{"formula": "TiNbO₄", "case": "(100)-oriented film, ~10 Å slab cut parallel to {110} of the tetragonal parent structure, with Se occupying the outermost O sites", "xc": "DFT (PBEsol)", "density of states within about 0.2 eV of the Fermi level [states/eV per atom]": 0.517, "spin polarisation near the Fermi level [%]": 19.22, "largest spin moment on one atom [μB]": 0.539}
{"formula": "SnGe", "sg": "R-3m", "xc": "BLYP", "density of states within about 0.2 eV of the Fermi level [states/eV per atom]": 0.194}
{"formula": "LiAg2", "sg": "P2/m", "xc": "r2SCAN meta-GGA", "density of states within about 0.2 eV of the Fermi level [states/eV per atom]": 0.262}
{"formula": "PdSn", "sg": "Pnma", "xc": "r2SCAN meta-GGA", "density of states within about 0.2 eV of the Fermi level [states/eV per atom]": 0.225}